Computed values

## Rb2O8IBr (space group I-4m2), on the lattice of Cs2O8IBr
HSE06 results
calculated band gap Eg: 4.71 eV